DFT results

Formula; Case; Functional; Remark; Result
germanium adatom on hafnium (0001); -; PBEsol; -; "distance to the closest Hf atom at the energetically most favorable site 2.68 Å; height above the topmost atom of the clean surface at the most stable adsorption site 1.94 Å; unsigned Hirshfeld spin moment of the adatom in its ground-state adsorption site 0.00 μ_B; E_hcp − E_fcc -0.160 eV"
[Pb(CH2N5)2(H2O)3] in aqueous solution; "roughly square pyramidal, singlet, ligand bound by 2 ring N; ligand, in any protonation state: 5-aminotetrazolate"; ωB97M-V/SMD//B3LYP-D4 with no outer waters; -; "net atomic charge of lead from intrinsic atomic orbitals 1.23 e; mean intrinsic atomic orbital charge per 5-aminotetrazolate ligand -0.65 e; mean q_IAO per H₂O ligand 0.03 e; most positive IAO partial charge among the hydrogen atoms 0.418 e"
equilibrium [Ba(H2O)9]²⁺ + C10H12N2O8⁴⁻ ⇌ [Ba(C10H12N2O8)(H2O)2]²⁻ + 7 H2O in aqueous solution; ligand, in any protonation state: ethylenediaminetetraacetate; PBE0-D3(BJ)/SMD//B3LYP-D4 with no outer waters; "the same calculation in ωB97M-V/SMD missed its lab check; the method's mean absolute error on like measurements is 10.0 log units"; binding constant expressed as log10 K at 25 °C 26.0
hexagonal GaN; Sc–Li defect pair (Sc_Ga–Li_Ga), M_tot = 2 μ_B at q = 0, M_tot = 1 μ_B at q = -1; HSE06; "the spin is unsure; from an extrapolated curve; such values missed their lab check"; "reorganisation energy λ for q = 0, starting at the q = -1 equilibrium geometry 0.51 eV; Huang–Rhys factor in charge state 0, starting from the geometry of charge state -1 12"